| formula | system | method | remark | stiffness matrix element C44 [GPa] | stiffness matrix element C55 [GPa] | stiffness matrix element C66 [GPa] |
|---|---|---|---|---|---|---|
| Ti-substituted Pca2₁ ZrO₂, 6.25% of cation sites | coherently strained (001) film, +2% biaxial, disorder represented by one Zr₃₀Ti₂O₆₄ quasirandom cell, single ferroelectric domain, 1-axis long, 3-axis parallel to the fluorite-referenced polarization | DFT (LDA) | not checked against measurements | 78 | 64 | 102 |
| Ti-substituted Pca2₁ ZrO₂, 12.5% of cation sites | coherently strained (001) film, -2% biaxial, disorder represented by one Zr₂₈Ti₄O₆₄ quasirandom cell, single ferroelectric domain, 1-axis long, 3-axis parallel to the fluorite-referenced polarization | r2SCAN+rVV10 | not checked against measurements | 87 | 94 | 140 |